Calculated properties

* W-Ru-Ni compound W2RuNi (Pmm2): SevenNet-l3i5 (machine-learned potential) volume 14 Å³ per atom
* zinc yttrium nitride ZnY3N (Pmmm), same cell size and shape as MgY3N: LDA density of states within about 0.2 eV of the Fermi level 0.755 states/eV per atom
* Al2As3In2N (P3m1): HSE06 energy of formation -0.2 eV per atom
* vanadium nitride V3N2 (R-3c): MACE-MPA-0 (machine-learned potential) volume 10 Å³ per atom
* copper niobium fluoride CuNbF6 (Fm-3m): PBEsol energy of formation -2.6 eV per atom
* WSe3 (Pm-3m), +2.4% biaxial strain in the (001) plane: PET-OMAD-S (machine-learned potential) (remark: without LO-TO splitting) top optical phonon 255 cm⁻¹
* InNi2Sn (P4/mmm), on the lattice of PdNi2Sn: PBEsol density of states within about 0.2 eV of the Fermi level 0.435 states/eV per atom, mean Fermi velocity 6.103 10⁵ m/s, largest spin moment on one atom 0.000 μB, Drude plasma energy (mean over directions) 6.336 eV, Drude plasma energy (in the basal plane) 6.062 eV, Drude plasma energy (along c) 6.851 eV
* NOP (P3_2): PBEsol+D3 theoretical band gap 5.4 eV
* TiHg (Pmma): HSE06 net moment 0.7 μB per atom
* Fe4GeSi3Y2 (Amm2): PBEsol density of states within about 0.2 eV of the Fermi level 0.946 states/eV per atom
* cesium vanadium manganese fluoride Cs2VMnF6 (Fm-3m): PBEsol+U mean electron mass 0.45 electron masses
* Sc-Zr compound Sc3Zr (Pmm2): r2SCAN resistivity at 300 K 85 μΩ cm
* potassium silver vanadium oxide KAg2VO4 (I-42m): r2SCAN+rVV10 (remark: doubtful: it relaxed to a cell whose proportions differ from the given one's by over 8%) energy of formation -1.7 eV per atom
* ScKTe2 (P-3m1), on the lattice of ScAgTe2: PBEsol (remark: doubtful) static permittivity 16
* C2Nb4SSn (P-6m2): LDA volume 14 Å³ per atom
* Sr-Ca-Au-Sn compound SrCaAu2Sn2 (P-3m1): r2SCAN+D3(BJ)-ATM+SOC energy of formation -0.8 eV per atom